First-principles data

The (100) surface of Co3Cu4 (I4mm) (3.7 Å film) was studied in DFT-PBEsol, where its electron work function equals 4.4 eV.

The (110) surface of Ta2VW3 (P4/mmm) (4.5 Å film) was studied in HSE12s, where its electron work function equals 4.8 eV.

A freestanding sheet of O3-CoO2 (1-layer) was studied in DFT-r2SCAN, where its electron work function equals 8.0 eV.

Within DFT (LDA), a (100)-oriented Mo5Sc surface (No. 65) (11.1 Å thin film) is found to have an electron work function of 4.2 eV.

Within r²SCAN+D3(BJ)-ATM, the (100) surface of HfRuSi (Pnma) (6.4 Å film) is found to have an electron work function of 4.7 eV.

Within DFT-HSE06, a (10-10)-oriented FeMnAs surface (No. 189) (10.7 Å thin film) is found to have an electron work function of 4.3 eV.

Within r²SCAN+D3(BJ), a (100)-oriented PdV5 surface (No. 12) (4.4 Å thin film) (remark: doubtful) is found to have an electron work function of 3.6 eV.

Within HISS, the (110) surface of La2Rh2Au (Cmmm) (11.4 Å film) is found to have an electron work function of 2.6 eV.